DFT results

Mg₃ZrAu₂ (#26), neutral Mg monovacancy (next to 5 Au and 8 Mg), 24-atom cell by HLE17 => DOS near EF (about ±0.4 eV) 0.550 states/eV per atom
Ba₃Ag₂ (#148), Ca substituting for Ba (14-fold site), 1 in 18 by GGA-PBEsol => DOS near EF (about ±0.4 eV) 0.955 states/eV per atom
Hf4GaAlN2 (P-6m2) by r²SCAN => DOS near EF (about ±0.4 eV) 0.311 states/eV per atom
WCr₇ (#166), neutral H interstitial defect, 32-atom cell by GGA-PBEsol => DOS near EF (about ±0.4 eV) 0.811 states/eV per atom, net magnetic moment of the simulation cell (spin only) 0.011 μ_B, maximum local spin moment 0.176 μ_B